DFT-r2SCAN run on Ag1 Al2 Mg1 Sr1 [No. 44] finished: shear modulus = 28.9 GPa, Young's modulus = 73.4 GPa, Poisson ratio = 0.27, density = 3.89 g/cm³, hydrostatic bulk modulus = 53.0 GPa, universal anisotropy index = 0.28
DFT-r2SCAN run on Au2 Ca1 O16 S4 [No. 12] finished: mean Bader basin volume (Ca) = 12.4 Å³, mean Bader basin volume (Au) = 19.3 Å³, mean Bader basin volume (S) = 3.6 Å³, mean Bader basin volume (O) = 15.0 Å³
DFT-r2SCAN run on La4Ag3Zn [Pmm2] finished: elastic constant (C44) = 13.9 GPa, elastic constant (C55) = 1.7 GPa, elastic constant (C66) = 23.4 GPa
DFT-r2SCAN run on Cr1 Mn2 Rh9 [No. 123] finished: states at the Fermi level per eV per atom of its element (Cr 3d) = 0.83, states at the Fermi level per eV per atom of its element (Mn 3d) = 0.44, states at the Fermi level per eV per atom of its element (Rh 4d) = 0.91
DFT-r2SCAN run on CaGa2O4 [Pbcm] finished: mean Bader charge (Ca) = 1.61 e, mean Bader charge (Ga) = 1.89 e, mean Bader charge (O) = -1.35 e
DFT-r2SCAN run on Al9 Ga1 Zn2 [No. 123] finished: elastic constant (C11) = 133 GPa, elastic constant (C12) = 65.0 GPa, elastic constant (C13) = 65.1 GPa, elastic constant (C33) = 132 GPa, elastic constant (C44) = 36.9 GPa, elastic constant (C66) = 35.3 GPa
DFT-r2SCAN run on Al2 Co1 Ti8 [No. 71] finished: plasma frequency = 1.76 eV, rms Fermi velocity = 1.72 ×10⁵ m/s, resistivity times mean free path = 29.3 ×10⁻¹⁶ Ω m², lowest plasma frequency = 0.96 eV, highest plasma frequency = 2.21 eV, resistivity times mean free path along best axis = 20.0 ×10⁻¹⁶ Ω m²
DFT-r2SCAN run on Cu1 La2 Ru1 [No. 11] finished: mean interband ε2 from 800 to 2500 nm = 35
DFT-HSE06 run on Br3 Co1 Na1 [No. 40] finished: calculated least direct gap = 4.01 eV
DFT-r2SCAN run on Bi4PdO7 [C2/m] finished: nearest neighbours (Pd–O) = 2.00 Å, nearest neighbours (Bi–O) = 2.14 Å
DFT-r2SCAN run on La6RuIr2Au [R3] finished: states at the Fermi level = 0.66 per eV per atom
r²SCAN+rVV10 run on Au1 Ba1 Pt1 Sb2 [No. 11] finished: permittivity at 633 nm (ε1) = 1.4, permittivity at 633 nm (ε2) = 11
r²SCAN+rVV10 run on BaYAgTe3 [Cmcm] finished: elastic constant (C44) = 10.1 GPa, elastic constant (C55) = 22.9 GPa, elastic constant (C66) = 32.6 GPa
DFT-r2SCAN run on Se8 V9 [No. 1] finished: elastic constant (C44) = 47.5 GPa, elastic constant (C55) = 41.3 GPa, elastic constant (C66) = 26.6 GPa, elastic constant (C14) = 3.0 GPa, elastic constant (C15) = -2.3 GPa, elastic constant (C16) = 2.0 GPa
DFT-r2SCAN run on F5 Gd1 Ra1 [No. 15] finished: nearest neighbours (Gd–F) = 2.28 Å, nearest neighbours (Ra–F) = 2.76 Å
DFT-r2SCAN run on Ir5 Rh1 W2 [No. 38] finished: mean Bader charge (W) = 1.31 e, mean Bader charge (Rh) = -0.22 e, mean Bader charge (Ir) = -0.48 e